Simulation summary

According to B2GP-PLYP-D3(BJ)//ωB97X-D3(BJ), the gas-phase dissociative electron attachment e⁻ + TeEtF → TeF⁻ + C2H5 (remark: not checked against measurements) has a thermodynamic energy threshold E_thr at 0 K of 0.12 eV.
At the ωB97M-V//ωB97X-D3(BJ) level, GeH₂(OH)⁺ → H⁺ + GeH(OH) in the gas phase (remark: not checked against measurements) shows a dissociation energy D_0 of 7.70 eV.
At the r2SCAN with HSE06 band edges level, a zirconium atom occupying an aluminum lattice site in AlAs (remark: a further charge may be stable; this method missed its lab check) shows an upper limit of the stable charge-state range of 1 e and a lowest stable charge state of 0.00 e.
According to ωB97M-V with measured sublimation enthalpies and rev-vdW-DF2's formation energy of the solid, the reaction 7 AlH3(N(CH3)3)(g) + Ti(CH3)Cl3(g) → Al3Ti(s) + AlH2(CH3)(g) + 3 AlH2Cl(g) + 7 N(CH3)3(g) + 13/2 H2(g) (remark: this method missed its lab check) has a heat of reaction at 298 K (ΔH) of 2.13 eV.
At the ωB97M-V//ωB97X-D3(BJ) level, the gas-phase fragmentation Ru(NH₂)⁺ → NH₂⁺ + Ru (remark: not checked against measurements; an atom's spin-orbit lowering may be too small) shows a dissociation energy D_0 of 6.62 eV.
At the ωB97M-V//ωB97X-D3(BJ) level, the gas-phase dissociation Hf(SiCl3)Cl3 → Hf(SiCl3)Cl2 + Cl (remark: not checked against measurements) shows a bond dissociation energy D_0 of 5.44 eV.
According to HSE06, a sodium atom occupying an indium lattice site in GaInO₄Zn [R3m, no. 160] has a nearest-neighbour Na–O distance, charge state 0 of 2.19 Å, an off-center displacement of Na (charge state 0) of 0.30 Å, a nearest-neighbour Na–O distance, charge state -1 of 2.29 Å, an off-center displacement of Na (charge state -1) of 0.08 Å, a nearest-neighbour Na–O distance, charge state -2 of 2.34 Å and an off-center displacement of Na (charge state -2) of 0.01 Å.
According to HISS, interstitial H in amorphous In-Zn oxide (In:Zn = 5:1) (174-atom sample no. 4) (remark: a learned potential made the glass; not checked against measurements; the trap may ionise in a larger cell) has a CTL (+1/-1) depth from the CBM, most stable site at each charge of -0.55 eV.
According to ωB97M-V/C-PCM//B3LYP-D4 with no outer waters and a literature proton hydration energy, the equilibrium in water between reactants [NbOCl(OH)₃(H₂O)]⁻ + Cl⁻ + H⁺ and products [NbOCl₂(OH)₂(H₂O)]⁻ + H₂O (remark: not checked against measurements, and ωB97M-V/SMD's mean absolute error on binding constants is 8.1 log units) has a logarithm of the equilibrium constant (log_10 K) at 25 °C of 2.8.
At the LAK level, B₂LuOs [Pnma, no. 62] (relaxed using the r2SCAN functional, b the shortest axis and c the longest) shows a ballistic conductance per unit area across the (001) plane of 0.221 ×10¹⁵ S/m², a ballistic conductance per unit area across the (100) plane of 0.241 ×10¹⁵ S/m², a ballistic conductance per unit area across the (010) plane of 0.216 ×10¹⁵ S/m², a ballistic conductance per unit area across the (110) plane of 0.232 ×10¹⁵ S/m², a ballistic conductance per unit area across the (101) plane of 0.220 ×10¹⁵ S/m² and a ballistic conductance per unit area across the (011) plane of 0.218 ×10¹⁵ S/m².
At the r2SCAN-D4//ωB97X-D3(BJ) level, gaseous TeMe⁺ (triplet, cation of: methyltellurium) (remark: the singlet is spin-contaminated, so the true gap is probably about twice this) shows an E(singlet) − E(triplet) of 0.35 eV.
According to RPBE, oxygen at a Σ5 (001) twist boundary in body-centered cubic molybdenum (1.01 solute atoms/nm²) (remark: the same calculation in r2SCAN missed its lab check) has an impurity segregation energy at its preferred segregation site, relative to its preferred site in bulk molybdenum (negative if bound) of -2.39 eV.
At the r²SCAN level, oxygen interstitial (O_i) in a-In-Ga-Zn-O with In:Ga:Zn = 1:4:1 (at a site where it rests at charge 0 as a peroxide ion, with O bonded to In at 2.17 Å, In at 2.23 Å, and O bonded to Ga at 1.93 Å, Ga at 2.02 Å, Fermi level at the conduction band minimum, against ½O2) (remark: a learned potential made the glass; not checked against measurements, and a related check on crystals missed; one site in one model) shows a formation energy in charge state 0 of 0.80 eV and a formation energy in charge state -2 of -1.01 eV.
According to LC-ωPBE-D3(BJ)/SMD//B3LYP-D4 with no outer waters, the aqueous conversion of [Cu(C4H4NO2)(H2O)4]⁺ (square pyramidal, doublet, ligand bound by 1 amide N) to [Cu(C4H4NO2)(H2O)5]⁺ (octahedral, doublet, ligand bound by 1 amide N) (balanced by liquid water; ligand, in any protonation state: succinimidate) (remark: not checked against measurements) has a change in standard Gibbs free energy at 25 °C of 8.9 kJ mol⁻¹.
According to r2SCAN+rVV10, the silicon interstitial in wurtzite CdSe (remark: the guest may have taken a host atom's site) has a Q_Bader(Si), q = +4 of 2.16 e.
At the transition-state theory on optB88-vdW//r2SCAN+rVV10 level, the reaction O-H* + Ru(EtCp)2 → O-Ru(EtCp)* + EtCpH (Ru(EtCp)2 = bis(ethylcyclopentadienyl)ruthenium) at a full inhibitor layer of acetic acid (bound by AcOH + OH* → C2H3O2* + H2O; 3.4 per nm²) on a-SiO₂ (4.1 OH/nm²) (A = 1.45 nm², P = 10 Pa) (remark: not checked against measurements; one patch of a glass that a learned potential made; the slab has a lower form; with estimated vibrations) shows a log10 of the net rate per site in s⁻¹ at 150 °C, for this reaction in the absence of competing ones of -24.2, a log10 of the net rate per site in s⁻¹ at 250 °C, for this reaction in the absence of competing ones of -20.2 and a log10 of the net rate per site in s⁻¹ at 350 °C, for this reaction in the absence of competing ones of -17.5.